| Formula | Space group | Case | Functional | Result |
|---|---|---|---|---|
| AlAs6Ga5 | R3 | point defect Ga_{Al}×, 48-atom cell | DFT (PBE) | theoretical largest gap near E_F 0.346 eV; theoretical energy of the lowest unoccupied state relative to the highest occupied state 0.346 eV |
| InLiMn2Te4 | I-42m | - | HSEsol | theoretical largest gap near E_F 2.309 eV; theoretical energy of the lowest unoccupied state relative to the highest occupied state 2.309 eV; largest local spin magnetic moment μ_spin 4.422 μB |
| Cd2Mg2Se3Te | Pmm2 | point defect O_{i}×, 32-atom cell | HSE06@PBE | theoretical largest gap near E_F 1.915 eV; theoretical energy of the lowest unoccupied state relative to the highest occupied state 1.915 eV |
| AlInO3 | R32 | point defect v_{In}×, 40-atom cell | RPBE | theoretical largest gap near E_F 2.105 eV; theoretical energy of the lowest unoccupied state relative to the highest occupied state 0.000 eV |